With r2SCAN+rVV10, we obtain for Ta single atom + V_Se(top) in free-standing InSe monolayer (remark: not checked against measurements; may not be converged; a trap on the path costs more to leave; from below, a trap on the path costs more to leave) a through-sheet diffusion barrier from above, starting at the landing site of 0.51 eV and a permeation barrier through the sheet from the lower side, relative to the adsorption site where the atom lands of 0.55 eV.

With RPBE on r2SCAN+rVV10 geometries, we obtain for isolated Na atom on substrate-free 1H-MoS2 single layer with two side-by-side through-thickness S divacancies (remark: not checked against measurements) a trans-sheet penetration energy barrier measured from the as-landed position of 4.11 eV.

With rev-vdW-DF2 on r2SCAN+rVV10 geometries, we obtain for one Ti atom on free-standing monolayer 1H-WS2 with two neighbouring empty S columns (remark: not checked against measurements; assumes that the spin changes freely; leaving the opening costs more) a trans-sheet penetration energy barrier measured from the as-landed position of 2.98 eV.

With HSE06+rVV10 on r2SCAN+rVV10 geometries, we obtain for an Cu atom adsorbed on free-standing graphene containing a divacancy with 4 O-for-C substitutions around its edge (remark: not checked against measurements) a trans-sheet penetration energy barrier measured from the as-landed position of 0.51 eV.

Calculations on an isolated Ag atom on suspended defect-free single-layer h-BN, strained 6% biaxially in tension with HSE06+rVV10 on r2SCAN+rVV10 geometries (remark: not checked against measurements) yield a trans-sheet penetration energy barrier measured from the as-landed position of 6.21 eV.

Calculations on 1H-MoS2 monolayer, free-standing, with two side-by-side S vacancies in the upper S plane and one Sn atom with HSE06+rVV10 on r2SCAN+rVV10 geometries (remark: not checked against measurements; assumes that the spin changes freely) yield a through-sheet diffusion barrier from above, starting at the landing site of 5.35 eV and a permeation barrier through the sheet from the lower side, relative to the adsorption site where the atom lands of 3.79 eV.

Calculations on one Al atom on free-standing monolayer 1H-WS2 with two neighbouring S vacancies in the upper face with rev-vdW-DF2 on r2SCAN+rVV10 geometries (remark: not checked against measurements; assumes that the spin changes freely) yield a through-sheet diffusion barrier from above, starting at the landing site of 3.22 eV and a permeation barrier through the sheet from the lower side, relative to the adsorption site where the atom lands of 2.99 eV.

Calculations on one Fe atom on free-standing graphene with a six-atom hole (one ring) with r2SCAN+rVV10 (remark: not checked against measurements; the atom falls into the opening, which then holds it; leaving the opening costs more) yield a trans-sheet penetration energy barrier measured from the as-landed position of 0.00 eV.

With r2SCAN+rVV10, we obtain for Bi adatom on a free-standing h-BN monolayer with a 21.8° 5-7 grain boundary with N-N bonds (remark: not checked against measurements; assumes that the spin changes freely) a through-sheet diffusion barrier from above, starting at the landing site of 5.32 eV and a permeation barrier through the sheet from the lower side, relative to the adsorption site where the atom lands of 5.46 eV.

Calculations on a single Al atom on freestanding graphene with a four-atom vacancy (one C atom and its three neighbours missing) with RPBE on r2SCAN+rVV10 geometries (remark: not checked against measurements; leaving the opening costs more) yield a trans-sheet penetration energy barrier measured from the as-landed position of 1.00 eV.

Calculations on single K atom on suspended single-layer 1H-WSe2 with one V_Se in the top face with r2SCAN+rVV10 (remark: not checked against measurements) yield a through-sheet diffusion barrier from above, starting at the landing site of 8.59 eV and a permeation barrier through the sheet from the lower side, relative to the adsorption site where the atom lands of 8.05 eV.

Calculations on a single Zr adatom on freestanding monolayer graphene with a divacancy edged by 4 alternating N and O dopants with RPBE on r2SCAN+rVV10 geometries (remark: not checked against measurements; a trap on the path costs more to leave; assumes that the spin changes freely; leaving the opening costs more) yield a trans-sheet penetration energy barrier measured from the as-landed position of 2.90 eV.

Calculations on one Sn atom on free-standing graphene with a single C vacancy whose 3 rim atoms are replaced by N with RPBE on r2SCAN+rVV10 geometries (remark: not checked against measurements) yield a trans-sheet penetration energy barrier measured from the as-landed position of 5.37 eV.

With r2SCAN+rVV10, we obtain for one Ir atom on free-standing monolayer 1H-MoS2 with a vacancy of one Mo and all its six S neighbours (remark: not checked against measurements; the empty opening is metastable; the atom falls into the opening, which then holds it; leaving the opening costs more) a trans-sheet penetration energy barrier measured from the as-landed position of 0.00 eV.

Calculations on one Ru atom on free-standing monolayer h-BN with a 21.8° tilt boundary of pentagons and heptagons, with B-B bonds with rev-vdW-DF2 on r2SCAN+rVV10 geometries (remark: not checked against measurements; assumes that the spin changes freely) yield a through-sheet diffusion barrier from above, starting at the landing site of 2.16 eV and a permeation barrier through the sheet from the lower side, relative to the adsorption site where the atom lands of 1.71 eV.

Calculations on Au single atom + V_Te(top) + V_Te(bottom), same column, in free-standing 1H-MoTe2 monolayer with RPBE on r2SCAN+rVV10 geometries (remark: not checked against measurements; leaving the opening costs more) yield a trans-sheet penetration energy barrier measured from the as-landed position of 0.73 eV and a through-plane migration barrier across the sheet from the deepest site of 0.54 eV.

Calculations on an Li atom adsorbed on free-standing graphene containing a divacancy with 4 O-for-C substitutions around its edge with r2SCAN+rVV10 (remark: not checked against measurements; the atom falls into the opening, which then holds it; leaving the opening costs more) yield a trans-sheet penetration energy barrier measured from the as-landed position of 0.00 eV.

With RPBE on r2SCAN+rVV10 geometries, we obtain for one Sr atom on freestanding graphene containing a 55-77 Stone-Wales defect (remark: not checked against measurements) a trans-sheet penetration energy barrier measured from the as-landed position of 9.91 eV.

With rev-vdW-DF2, we obtain for one Pb atom on free-standing monolayer 1H-TaS2 with one S vacancy in the upper face (remark: not checked against measurements) a through-sheet diffusion barrier from above, starting at the landing site of 5.81 eV and a permeation barrier through the sheet from the lower side, relative to the adsorption site where the atom lands of 5.31 eV.

With rev-vdW-DF2 on r2SCAN+rVV10 geometries, we obtain for a single Ru adatom on suspended graphene with one C vacancy, biaxially stretched by 4% (remark: not checked against measurements; leaving the opening costs more) a trans-sheet penetration energy barrier measured from the as-landed position of 2.34 eV.

Calculations on single Cr atom on unsupported 1H-phase MoSe2 monolayer with one substitutional O at an upper-face Se site with HSE06+rVV10 on r2SCAN+rVV10 geometries (remark: not checked against measurements; assumes that the spin changes freely) yield a through-sheet diffusion barrier from above, starting at the landing site of 2.24 eV and a permeation barrier through the sheet from the lower side, relative to the adsorption site where the atom lands of 2.03 eV.

Calculations on single W atom on freestanding pristine monolayer TaS2 in the 1H phase with RPBE on rev-vdW-DF2 geometries (remark: not checked against measurements) yield a trans-sheet penetration energy barrier measured from the as-landed position of 1.79 eV and a through-plane migration barrier across the sheet from the deepest site of 2.43 eV.

Calculations on one Ir adatom on free-standing graphene with a H-saturated four-atom hole (one C and its three neighbours removed), one H per each of 6 edge atoms with RPBE on r2SCAN+rVV10 geometries (remark: not checked against measurements; a trap on the path costs more to leave; leaving the opening costs more) yield a trans-sheet penetration energy barrier measured from the as-landed position of 1.37 eV.

Calculations on one Cs atom on a perfect, vacancy-free 1T-HfS2 ML sheet (freestanding) with rev-vdW-DF2 on r2SCAN+rVV10 geometries (remark: not checked against measurements; may not be converged) yield a trans-sheet penetration energy barrier measured from the as-landed position of 7.94 eV.

With rev-vdW-DF2 on r2SCAN+rVV10 geometries, we obtain for one Au adatom on free-standing monolayer 1H-MoS2 with three vacant S columns around one ring (remark: not checked against measurements; leaving the opening costs more) a trans-sheet penetration energy barrier measured from the as-landed position of 1.63 eV.

Calculations on single Mg atom on freestanding 1T-HfS2 monolayer with two S vacancies at nearest sites on opposite faces with HSE06+rVV10 on r2SCAN+rVV10 geometries (remark: not checked against measurements) yield a trans-sheet penetration energy barrier measured from the as-landed position of 2.10 eV.

Calculations on one Pt atom on free-standing graphene with a six-atom hole (one ring) whose 6 rim atoms each carry one F with r2SCAN+rVV10 (remark: not checked against measurements; a trap on the path costs more to leave) yield a trans-sheet penetration energy barrier measured from the as-landed position of 2.13 eV.

With RPBE on r2SCAN+rVV10 geometries, we obtain for one Na adatom on a free-standing one-layer h-BN sheet with a single B vacancy whose 3 rim atoms are O in place of the host atoms (remark: not checked against measurements) a trans-sheet penetration energy barrier measured from the as-landed position of 3.40 eV.

Calculations on a single Mo atom on freestanding graphene with a four-atom vacancy (one C atom and its three neighbours missing) with r2SCAN+rVV10 (remark: not checked against measurements; the atom falls into the opening, which then holds it; leaving the opening costs more) yield a trans-sheet penetration energy barrier measured from the as-landed position of 0.00 eV.

With RPBE on r2SCAN+rVV10 geometries, we obtain for Al adatom on a free-standing 1T-PtS2 monolayer containing a single top-layer S vacancy (remark: not checked against measurements; may not be converged; assumes that the spin changes freely) a through-sheet diffusion barrier from above, starting at the landing site of 2.00 eV and a permeation barrier through the sheet from the lower side, relative to the adsorption site where the atom lands of 0.69 eV.

Calculations on Mo adatom on a free-standing 1T-PtS2 monolayer containing a single top-layer S vacancy with r2SCAN+rVV10 (remark: not checked against measurements; a trap on the path costs more to leave; from below, a trap on the path costs more to leave; assumes that the spin changes freely; leaving the opening costs more) yield a through-sheet diffusion barrier from above, starting at the landing site of 1.85 eV and a permeation barrier through the sheet from the lower side, relative to the adsorption site where the atom lands of 1.28 eV.

With rev-vdW-DF2 on r2SCAN+rVV10 geometries, we obtain for one Ni atom on free-standing monolayer 1H-WS2 with two S vacancies, one in each face and as close as they can be (remark: not checked against measurements) a trans-sheet penetration energy barrier measured from the as-landed position of 2.72 eV.